Calculated properties

crystal  space group  system  theory  result
Sc6RuCo(100)  I4/mmm  4.4 Å thick film  DFT-PBEsol  average nearest-neighbor distance 2.612 Å; film thickness (nucleus to nucleus) 2.225 Å; shortest nearest-neighbor distance 2.468 Å
ZrTiCoPd  -  (110) slab, thickness ≈ 8 Å, indices referred to the ordered cell, Ni substituted for the outermost Co  DFT-PBEsol  average nearest-neighbor distance 2.517 Å; thickness t measured between outermost atomic centres 6.461 Å; distance from a substituted site to the nearest host atom in the film 2.367 Å
V5Cr4Zn(101)  P4/mmm  11.4 Å thick film  DFT-r2SCAN  average nearest-neighbor distance 2.410 Å; film thickness (nucleus to nucleus) 10.36 Å; shortest nearest-neighbor distance 2.248 Å
In4Ga2Te3Se3  Cm  2D slab, 2 ML  HSE06+D3  average nearest-neighbor distance 2.631 Å; thickness t measured between outermost atomic centres 14.08 Å; average layer-to-layer distance 8.688 Å
Pb2SnS3(010)  Pmmn  18.6 Å thick film  DFT-HSE06  average nearest-neighbor distance 2.685 Å; film thickness (nucleus to nucleus) 16.71 Å; shortest nearest-neighbor distance 2.470 Å
BaNi3P2(100)  C2/m  13.2 Å thick film  DFT-r2SCAN  average nearest-neighbor distance 2.358 Å; film thickness (nucleus to nucleus) 11.38 Å; shortest nearest-neighbor distance 2.147 Å
Ti4InGeC2(11-20)  P-6m2  7.7 Å thick film  DFT-r2SCAN  average nearest-neighbor distance 2.234 Å; film thickness (nucleus to nucleus) 6.152 Å; shortest nearest-neighbor distance 1.983 Å
Hf2FePtSb2(110)  I-42d  6.6 Å thick film  DFT-PBEsol  average nearest-neighbor distance 2.561 Å; film thickness (nucleus to nucleus) 4.768 Å; shortest nearest-neighbor distance 2.494 Å
PdSnSe4  C2/m  sheet, 2 layers  HSE06+D3  average nearest-neighbor distance 2.536 Å; thickness t measured between outermost atomic centres 8.713 Å; average layer-to-layer distance 5.728 Å
RuSnSe(100)  P21/c  11.8 Å thick film  DFT-r2SCAN  average nearest-neighbor distance 2.479 Å; film thickness (nucleus to nucleus) 9.463 Å; shortest nearest-neighbor distance 2.398 Å
ordered W0.25Mo0.75(110)  Fm-3m  6.7 Å thick film  DFT-r2SCAN  average nearest-neighbor distance 2.661 Å; film thickness (nucleus to nucleus) 4.323 Å; shortest nearest-neighbor distance 2.643 Å
SrAuSbSe3(010)  P21/m  4.0 Å thick film  DFT-PBEsol  average nearest-neighbor distance 2.586 Å; film thickness (nucleus to nucleus) 3.703 Å; shortest nearest-neighbor distance 2.446 Å
YbIr  Pm-3m  (110) surface, 13.9 Å film  DFT-r2SCAN  average nearest-neighbor distance 2.860 Å; film thickness (nucleus to nucleus) 12.10 Å; shortest nearest-neighbor distance 2.767 Å
KNaCu2Te2  P-3m1  (11-20) surface, 11.0 Å film  DFT-r2SCAN  average nearest-neighbor distance 2.728 Å; film thickness (nucleus to nucleus) 9.272 Å; shortest nearest-neighbor distance 2.427 Å
HfNb2Se6  C2/m  2D slab, 2 ML  r2SCAN+D3(BJ)  average nearest-neighbor distance 2.604 Å; thickness t measured between outermost atomic centres 9.532 Å; average layer-to-layer distance 6.210 Å
RbNaMgO2  -  (001) slab, thickness ≈ 9 Å, indices referred to the ordered cell, Tl substituted for the outermost Rb  DFT-PBEsol  average nearest-neighbor distance 2.133 Å; thickness t measured between outermost atomic centres 8.479 Å; distance from a substituted site to the nearest host atom in the film 2.257 Å
ordered MgBr0.5I1.5  Pm  2D slab, 3 ML  HSE06+D3  average nearest-neighbor distance 2.806 Å; thickness t measured between outermost atomic centres 17.43 Å; average layer-to-layer distance 7.016 Å
Ir2Co2NiAl5  -  (110) film, about 8 Å thick ({101} on the underlying tetragonal axes), with Ag for the outermost Al  DFT-PBEsol  average nearest-neighbor distance 2.450 Å; thickness t measured between outermost atomic centres 7.808 Å; distance from a substituted site to the nearest host atom in the film 2.575 Å
CoSn2  -  (100) slab, approximately 13 Å thick, with Sc on the outermost Sn sites  DFT-PBEsol  average nearest-neighbor distance 2.511 Å; thickness t measured between outermost atomic centres 11.34 Å; distance from a substituted site to the nearest host atom in the film 2.376 Å
Rb2P2MnS6(010)  P21/c  18.3 Å thick film  DFT-HSE06  average nearest-neighbor distance 2.322 Å; film thickness (nucleus to nucleus) 16.68 Å; shortest nearest-neighbor distance 2.010 Å
Hf2Ti3Ge4(010)  P21/c  6.8 Å thick film  DFT-r2SCAN  average nearest-neighbor distance 2.602 Å; film thickness (nucleus to nucleus) 5.628 Å; shortest nearest-neighbor distance 2.558 Å
CaNi2P4  Fddd  (100) surface, 6.4 Å film  DFT-r2SCAN  average nearest-neighbor distance 2.263 Å; film thickness (nucleus to nucleus) 5.686 Å; shortest nearest-neighbor distance 2.116 Å
CsClF2(010)  C2/m  12.1 Å thick film  DFT-r2SCAN  average nearest-neighbor distance 2.137 Å; film thickness (nucleus to nucleus) 9.588 Å; shortest nearest-neighbor distance 1.866 Å
ordered SrNi2Ge0.5Si0.5(10-10)  P-3m1  10.5 Å thick film  DFT-r2SCAN  average nearest-neighbor distance 2.476 Å; film thickness (nucleus to nucleus) 9.236 Å; shortest nearest-neighbor distance 2.302 Å
NbPtAu(001)  Cmcm  11.6 Å thick film  DFT-r2SCAN  average nearest-neighbor distance 2.775 Å; film thickness (nucleus to nucleus) 9.898 Å; shortest nearest-neighbor distance 2.731 Å
Ca3NiAl3Si2  P-62m  (10-10) surface, 17.7 Å film  DFT-r2SCAN  average nearest-neighbor distance 2.720 Å; film thickness (nucleus to nucleus) 16.93 Å; shortest nearest-neighbor distance 2.629 Å
LaCu2Zn4(101)  I4/mmm  8.0 Å thick film  DFT-r2SCAN  average nearest-neighbor distance 2.559 Å; film thickness (nucleus to nucleus) 6.796 Å; shortest nearest-neighbor distance 2.436 Å
TiRuCoGe(110)  F-43m  6.3 Å thick film  DFT-PBEsol  average nearest-neighbor distance 2.466 Å; film thickness (nucleus to nucleus) 4.391 Å; shortest nearest-neighbor distance 2.378 Å
VCr  Cmmm  (010) surface, 6.2 Å film  DFT-r2SCAN  average nearest-neighbor distance 2.453 Å; film thickness (nucleus to nucleus) 4.274 Å; shortest nearest-neighbor distance 2.435 Å
Ti3In  -  (10-10) slab, approximately 10 Å thick, with Sn on the outermost In sites  DFT-PBEsol  average nearest-neighbor distance 2.827 Å; thickness t measured between outermost atomic centres 8.589 Å; distance from a substituted site to the nearest host atom in the film 2.927 Å
K2CuNbSe4  Fddd  (010) surface, 10.0 Å film  DFT-HSE06  average nearest-neighbor distance 2.628 Å; film thickness (nucleus to nucleus) 9.455 Å; shortest nearest-neighbor distance 2.387 Å
Sn2InSbSe5  Cmc21  2D slab, 2 ML  rVV10  average nearest-neighbor distance 2.696 Å; thickness t measured between outermost atomic centres 22.95 Å; average layer-to-layer distance 9.521 Å